Formula, Method, Remark, Result
amorphous Fe56P18Si16Ta10, DFT (r2SCAN), a learned potential made the glass, mass density 7.937 g/cm³; mean coordination number 11.6; mean nearest-neighbour bond distance 2.582 angstrom; E_form -0.183 eV atom⁻¹
"glassy germanium-antimony-tellurium (30 at.% Ge, 25 at.% Sb and 45 at.% Te)", r2SCAN+rVV10, a learned potential made the glass, mass density 5.700 g/cm³; Young's modulus 28.4 GPa; mean coordination number 2.96; mean nearest-neighbour bond distance 2.763 angstrom; E_form 0.0597 eV atom⁻¹
glassy Si25.8Al9.1O65.2, a learned potential, -, mass density 2.301 g/cm³; atomic number density 68.91 atoms/nm³; average cation CN 4.033
glassy arsenic-selenium (50.5 at.% As and 49.5 at.% Se), a learned potential, -, mass density 4.298 g/cm³; atomic number density 33.65 atoms/nm³; mean coordination number 2.514
melt-quenched amorphous iron-boron (87 at.% Fe and 13 at.% B), DFT (r2SCAN), a learned potential made the glass, mass density 7.465 g/cm³; mean coordination number 12.4; mean nearest-neighbour bond distance 2.515 angstrom; E_form 0.0670 eV atom⁻¹
"glassy germanium-antimony-selenium (17 at.% Ge, 35 at.% Sb and 48 at.% Se)", r2SCAN+rVV10, a learned potential made the glass, mass density 5.134 g/cm³; Young's modulus 21.3 GPa; mean coordination number 2.80; mean nearest-neighbour bond distance 2.611 angstrom; E_form -0.109 eV atom⁻¹
glassy silicon-tellurium (31 at.% Si and 69 at.% Te), r2SCAN+rVV10, a learned potential made the glass, mass density 4.454 g/cm³; Young's modulus 16.8 GPa; mean coordination number 2.67; mean nearest-neighbour bond distance 2.559 angstrom; E_form 0.0236 eV atom⁻¹
amorphous Ta91Zn9 oxide, r2SCAN+rVV10, a learned potential made the glass, mass density 7.561 g/cm³; Young's modulus 97.4 GPa; mean coordination of the cations 5.58; mean nearest-neighbour bond distance 1.964 angstrom; E_form -2.95 eV atom⁻¹
glassy Hf26Si3Ge1.7Te2.7O66.7, r2SCAN+rVV10, a learned potential made the glass, mass density 8.107 g/cm³; Young's modulus 129 GPa; mean coordination of the cations 5.84; mean nearest-neighbour bond distance 2.059 angstrom; E_form -3.33 eV atom⁻¹
"melt-quenched amorphous iron-cobalt-silicon-boron (63 at.% Fe, 5 at.% Co, 5 at.% Si and 27 at.% B)", DFT (r2SCAN), a learned potential made the glass, mass density 7.082 g/cm³; mean coordination number 12.0; mean nearest-neighbour bond distance 2.419 angstrom; E_form -0.0463 eV atom⁻¹
amorphous Al70Ba30 oxide, r2SCAN+rVV10, a learned potential made the glass, mass density 3.903 g/cm³; Young's modulus 79.5 GPa; mean coordination of the cations 5.04; mean nearest-neighbour bond distance 2.214 angstrom; E_form -3.25 eV atom⁻¹
glassy In34W3.8O62.3, r2SCAN+rVV10, a learned potential made the glass, mass density 6.986 g/cm³; Young's modulus 103 GPa; mean coordination of the cations 5.69; mean nearest-neighbour bond distance 2.132 angstrom; E_form -1.86 eV atom⁻¹